DFT results

| compound | space group | system | theory | result |
|---|---|---|---|---|
| purple plague | Fm-3m | lattice fixed to that of AuIn2 | PBEsol | D(E) averaged from about 0.2 eV below to about 0.2 eV above E_F 0.379 states/eV per atom; mean Fermi speed 9.847 10⁵ m/s; direction-averaged ω_p 6.753 eV; mean ρ_0 × λ over crystal directions 11.89 10⁻¹⁶ Ω m² |
| AuIn2 | Fm-3m | - | PBEsol | D(E) averaged from about 0.2 eV below to about 0.2 eV above E_F 0.342 states/eV per atom; mean Fermi speed 11.59 10⁵ m/s; direction-averaged ω_p 7.382 eV; mean ρ_0 × λ over crystal directions 11.17 10⁻¹⁶ Ω m² |
| NbSiC2 | P6_3mc | - | LAK | D(E) averaged from about 0.2 eV below to about 0.2 eV above E_F 0.415 states/eV per atom |
| WMoGeSi3 | P4mm | - | PBE | D(E) averaged from about 0.2 eV below to about 0.2 eV above E_F 0.115 states/eV per atom |
| Hf2ZrC2N | P-3m1 | - | r2SCAN | D(E) averaged from about 0.2 eV below to about 0.2 eV above E_F 0.154 states/eV per atom; Hill-averaged shear modulus G_H 192.2 GPa; aggregate Young's modulus Y (VRH) 458.6 GPa; elastic modulus C11 508.5 GPa; elastic modulus C12 122.5 GPa; elastic modulus C13 120.7 GPa |
| Ga | Cmce | at 5 GPa | PBEsol | D(E) averaged from about 0.2 eV below to about 0.2 eV above E_F 0.178 states/eV per atom; direction-averaged ω_p 6.056 eV; mean ρ_0 × λ over crystal directions 16.73 10⁻¹⁶ Ω m² |
| ZrWTi2Ge4 | I-4m2 | - | PBEsol | D(E) averaged from about 0.2 eV below to about 0.2 eV above E_F 0.566 states/eV per atom; Hill-averaged shear modulus G_H 37.76 GPa; aggregate Young's modulus Y (VRH) 103.7 GPa; elastic modulus C11 318.5 GPa; elastic modulus C12 47.62 GPa; elastic modulus C13 39.89 GPa |
| L10 titanium aluminide | - | - | PBEsol | D(E) averaged from about 0.2 eV below to about 0.2 eV above E_F 0.896 states/eV per atom; mean Fermi speed 3.742 10⁵ m/s; direction-averaged ω_p 4.940 eV; ω_p (basal plane) 5.130 eV; c-axis Drude plasma frequency 4.537 eV; mean ρ_0 × λ over crystal directions 8.622 10⁻¹⁶ Ω m² |